Computed values

r2SCAN predicts that In4GaAs2Sb3 (010) (Imm2) (8.9 Å film) has a mean distance to the nearest neighbour of 2.678 Å, a distance between the film's outermost nuclei of 7.622 Å and a shortest distance between two atoms of 2.560 Å.
r2SCAN gives Ti2FePt (110) (P4/mmm) (4.0 Å film) a mean distance to the nearest neighbour of 2.478 Å, a distance between the film's outermost nuclei of 2.100 Å and a shortest distance between two atoms of 2.391 Å.
PBEsol predicts that a thin (110)-oriented layer of CaYIr (about 7 Å thick, with La for the outermost Ca) has a mean distance to the nearest neighbour of 2.837 Å, a height between the outermost atoms of 5.200 Å and a distance from a replaced site to the nearest atom of the rest of the film of 2.910 Å.
rev-vdW-DF2 gives a two-dimensional structure of Na2PtI6 (R-3) (2 layers) a mean distance to the nearest neighbour of 2.816 Å, a height between the outermost atoms of 9.528 Å and a mean spacing of the layers of 6.323 Å.
PBEsol gives CuNi3Sn2Sb (010) (Cm) (4.0 Å film) a mean distance to the nearest neighbour of 2.459 Å, a distance between the film's outermost nuclei of 3.557 Å and a shortest distance between two atoms of 2.385 Å.
HSE06+D3 predicts that a two-dimensional structure of Bi2STeI2 (Pm) (1 layer) has a mean distance to the nearest neighbour of 2.925 Å, a height between the outermost atoms of 3.913 Å, a lattice constant a of 4.259 Å and a lattice constant b of 7.508 Å.
r2SCAN predicts that TiNb2Sn (110) (F-43m) (7.0 Å film) has a mean distance to the nearest neighbour of 2.816 Å, a distance between the film's outermost nuclei of 4.863 Å and a shortest distance between two atoms of 2.772 Å.
HSE06 gives VAlF5 (001) (Immm) (3.8 Å film) a mean distance to the nearest neighbour of 1.841 Å, a distance between the film's outermost nuclei of 3.388 Å and a shortest distance between two atoms of 1.694 Å.
r2SCAN predicts that the (001) surface of Ag2Te3 (Immm) (14.9 Å film) has a mean distance to the nearest neighbour of 2.786 Å, a distance between the film's outermost nuclei of 13.99 Å and a shortest distance between two atoms of 2.732 Å.
r2SCAN gives Zr2Co2Sn (110) (Cmmm) (3.7 Å film) a mean distance to the nearest neighbour of 2.479 Å, a distance between the film's outermost nuclei of 2.214 Å and a shortest distance between two atoms of 2.452 Å.
r2SCAN gives low-cristobalite AlPO4 (C2221) (remark: doubtful) a mean distance to the nearest neighbour of 1.559 Å and a shortest distance between two atoms of 1.522 Å.
r2SCAN predicts that the (110) surface of MoMn2Al (Fm-3m) (4.1 Å film) (remark: doubtful) has a mean distance to the nearest neighbour of 2.599 Å, a distance between the film's outermost nuclei of 2.460 Å and a shortest distance between two atoms of 2.569 Å.
PBEsol predicts that a thin (101)-oriented layer of TaAl6 (about 8 Å thick ({771} on the underlying cubic axes), with Ga for the outermost Al) has a mean distance to the nearest neighbour of 2.730 Å, a height between the outermost atoms of 7.737 Å and a distance from a replaced site to the nearest atom of the rest of the film of 2.734 Å.
r2SCAN predicts that the (110) surface of V5MoFe4 (P4/mmm) (6.2 Å film) (remark: doubtful) has a mean distance to the nearest neighbour of 2.510 Å, a distance between the film's outermost nuclei of 4.406 Å and a shortest distance between two atoms of 2.471 Å.
r2SCAN gives Ti4TaN4 (100) (I4/m) (13.3 Å film) a mean distance to the nearest neighbour of 2.033 Å, a distance between the film's outermost nuclei of 12.68 Å and a shortest distance between two atoms of 1.927 Å.
r2SCAN gives Rb2CdO2 (001) (Pbcn) (9.4 Å film) a mean distance to the nearest neighbour of 2.367 Å, a distance between the film's outermost nuclei of 8.824 Å and a shortest distance between two atoms of 2.029 Å.